In4CO4 [Cmc21] by PBEsol -> calculated lowest direct band-gap energy E_dir 1.101 eV
Cd2ZnS2Se [P3m1] by GW (G0W0@LDA) -> calculated lowest direct band-gap energy E_dir 1.135 eV
Mo2S2SeTe, ultrathin sheet, +0.8% in-plane biaxial strain by HSE06 -> calculated lowest direct band-gap energy E_dir 1.833 eV, strain energy per atom 1.737 meV/atom, mean in-plane 2D stress (positive = tensile) 1.209 N/m
hexagonal diamond Si [P63/mmc] by HSE06 -> calculated lowest direct band-gap energy E_dir 1.683 eV, orientationally averaged effective hole mass (harmonic average) 0.260 m₀; vs observed: Si (Fd-3m): smallest direct gap 3.48 eV; Si (phase not stated): hole mass 0.16 m_e (smallest effective mass)
WOBr4 [I4] by LDA -> calculated lowest direct band-gap energy E_dir 1.010 eV
CsSbN2 [Fd-3m], at 2 GPa by HSE06 -> calculated lowest direct band-gap energy E_dir 1.686 eV
InGa2TeSe2, ultrathin sheet, uniaxial ΔL/L0 = +3% along the in-plane direction orthogonal to a shortest lattice vector by HSE06@PBE -> calculated lowest direct band-gap energy E_dir 1.685 eV
pyrite-type SnO2 [Pa-3] by HSE12s -> calculated lowest direct band-gap energy E_dir 3.171 eV; vs observed: SnO2 (P42/mnm): band gap 3.6 eV (bulk)
Sb2Se2Te [R-3m], -1% [11-20] uniaxial strain by r²SCAN+D3(BJ) -> calculated lowest direct band-gap energy E_dir 0.579 eV
B1 beryllium oxide by HSE06 -> calculated lowest direct band-gap energy E_dir 10.79 eV; vs observed: BeO (P63mc): band gap 10.6 eV
MgCd5S5Se [P3m1] by LDA -> calculated lowest direct band-gap energy E_dir 0.654 eV
CBr2Se4 [Pna2_1], under an applied pressure of 0.5 GPa by DD-RSH-CAM -> calculated lowest direct band-gap energy E_dir 2.551 eV
SrCu2GeS4 [I-42m] by HSE06 -> calculated lowest direct band-gap energy E_dir 1.840 eV
WRe2S2Se4 [Cm] by LDA (remark: doubtful: the gap is so narrow that the bands may be crossed or inverted) -> calculated lowest direct band-gap energy E_dir 0.387 eV
Na4NiPtSe4 (sodium nickel platinum selenide) [Cm] by HSE06 -> calculated lowest direct band-gap energy E_dir 2.361 eV
LiZn2SbSe4 [I-42m] by LDA -> calculated lowest direct band-gap energy E_dir 1.318 eV